Computed values

Calculations on K on Zn's site in wurtzite ZnO [P63mc] (charge -1, no free-carrier scattering, 1e20 defects/cm³) with r2SCAN + T-matrix and Boltzmann transport (remark: this method missed its lab check on dopants that give free carriers; the defect's scattering is probably a little low; the longest shear waves are probably too slow) yield an average defect scattering rate of 0.5 THz phonons from the force-constant difference alone of 0.11 ns⁻¹ and an average defect scattering rate of 1 THz phonons from the force-constant difference alone of 1.8 ns⁻¹.

With HSE06 (partly with r2SCAN force constants) + T-matrix and Boltzmann transport, we obtain for Cd on the Ga site (Cd_Ga) in monoclinic gallium oxide (octahedral Ga site, charge -1, no free-carrier scattering, 1e20 defects/cm³) (remark: the same calculation in r2SCAN missed its lab check on dopants that give free carriers; the defect's scattering is probably a little low) an average defect scattering rate of 1.5 THz phonons from the force-constant difference alone of 0.95 ns⁻¹, an average defect scattering rate of 2 THz phonons from the force-constant difference alone of 4.1 ns⁻¹, an average defect scattering rate of 3 THz phonons from the force-constant difference alone of 54 ns⁻¹, an average defect scattering rate of 4 THz phonons from the force-constant difference alone of 54 ns⁻¹ and an average defect scattering rate of 6 THz phonons from the force-constant difference alone of 51 ns⁻¹.